Computed values

* amorphous In-Ga-Zn-O (In:Ga:Zn = 1:3:6), Zn atom (bonded to 4 O at 1.92 to 2.02 Å), sample 7, generated by quenching, no defect introduced: LAK on r2SCAN geometries (remark: such values missed their lab check; a learned potential made the glass) ⁶⁷Zn NMR quadrupolar coupling parameter C_Q 9.2 MHz